DFT results

Cl-modified α-Al2O3(0001) (O → 2 Cl, 2.9 nm⁻², from the bare surface), recoil ejection of AlCl from the surface, kick along the outward normal to the group fragment of 1 Al and 1 Cl as a whole with ligands that it shared with its neighbours, which has 3 Al-O and 1 Cl-Al bonds to the surface and whose Al lies 2.31 Å below the highest atom, 1.37 nm² cell at 0 K
functional: DFT (r2SCAN)
mean Al–O anchoring bond length, pre-kick: 1.77 Å
Cl–Al bond length to the surface before the recoil: 2.54 Å
r(Al–Cl) within the group, before the kick: 2.19 Å
Σq_Bader of the group before the kick: 1.66 e
net Bader charge of the kicked aluminum atom prior to recoil: 2.46 e
mean Bader charge ⟨q_Al⟩ of its bonding partners before the recoil: 2.44 e